DFT results

PET-OMAD-S (machine-learned potential) run on monoclinic Al₂Ga₂Se₅S [No. 8] finished: compression modulus = 52 GPa
PET-MAD-S 1.6 (machine-learned potential) run on monoclinic Ga₂AlInAs₂Bi₂ [No. 6] finished: compression modulus = 50 GPa